First-principles data

According to PET-OMat-S (machine-learned potential), cubic YScZnIn (110) in F-43m, #216 (7.5 Å thick film) has a surface energy γ of 0.98 J m⁻².

According to hybrid DFT (HSE06), the (010) surface of SnGeTe3 in Ima2 (18.9 Å film) (remark: doubtful: it includes the strain energy of another functional's geometry) has a surface energy γ of 0.08 J m⁻².

According to MS0, substitutional Ca on the Ba site in monoclinic BaMgSnAs2 in Cc, #9 (1 in every 6 substituted) (remark: doubtful: it includes the strain energy of another functional's geometry) has a substitution energy E_sub of 0.69 eV.

According to DFT (LDA), hexagonal Ru2CoCu (11-20) in P-6m2, #187 (5.2 Å thick film) has a total magnetic moment per atom of 0.52 μB/atom.

At the B1WC level, monoclinic HgCN2 in C2/m, #12 shows a calculated Eg of 1.74 eV.

According to HSE06+D3, a two-dimensional crystal of rhombohedral In7GaSe8 in R3m, #160 (1 monolayer) has a cleavage energy of 0.19 J m⁻².

At the mBEEF level, a (10-10) film of PbSnS2 (about 8 Å thick ({211} on the underlying cubic axes), with Hg for the outermost Pb) shows a calculated Eg (direct) of 0.485 eV.

At the DFT (PBEsol) level, rhombohedral InAl5As6 in R3, #146 shows a calculated largest Eg near the Fermi energy of 1.442 eV and a calculated energy gap between occupied and unoccupied states of 1.442 eV.

According to MS-PBEl, a neutral Te vacancy (site 1 of 2) in rhombohedral Y8Sb3PTe4 in R-3m, #166 (32-atom host supercell) has a density of states within about 0.4 eV of the Fermi energy of 0.454 states/eV per atom.

According to hybrid DFT (HSE06), tetragonal MgLaYAg (110) in P4mm, #99 (7.9 Å thick film) has a density of states within about 0.2 eV of the Fermi energy of 0.752 states/eV per atom.

According to DFT (r2SCAN), a (10-10) film of Ni2InGa2 (about 11 Å thick (on the ordered crystal's own axes)) has a calculated Eg of 0.00 eV.

At the MACE-MPA-0 (machine-learned potential) level, neutral antisite As on the Sb sublattice (next to 4 In) in tetragonal In2Al2AsSb3 in P-4m2, #115 (vs. pure elements, 32 atoms/cell) shows a ΔEf of -0.28 eV.